Computed values

| formula | case | functional | remark | result |
|---|---|---|---|---|
| reaction Ni(iPr-dad)2* → Ni(CH3CH(CH3)NCHCHNC(CH3)CH3)(iPr-dad)* + H* on Al/Ni-terminated NiAl(110) precovered with 7.3 CH3 per nm² | 1.64 nm² cell, iPr-dad: 1,4-diisopropyl-1,4-diazabutadiene | harmonic transition-state theory on rev-vdW-DF2 | this method missed its lab check on clean surfaces' barriers; the barrier may be too high, as the path starts above the reactants' lowest state; may be too fast, as any rise to the separated fragments isn't counted | log10 of the forward rate constant in s⁻¹ at 200 °C 0.5; log10 of the forward rate constant in s⁻¹ at 300 °C 2.6; log10 of the forward rate constant in s⁻¹ at 400 °C 4.0; base-10 logarithm of the reaction probability per incident gas molecule at 300 °C, if not blocked by the layer -9.8 |
| product complex of the gas-phase ligand exchange Ir(hfac)(CO)2 + SiH2Cl2 → IrCl(CO)2 + SiH2ClOC(CF3)(CHC(CF3)(O)) | singlet; hfac: hexafluoroacetylacetonate | r²SCAN-D4//ωB97X-D3(BJ) | not checked against measurements | H(298 K) − ΣH(free reactants, 298 K) 18.4 kJ/mol |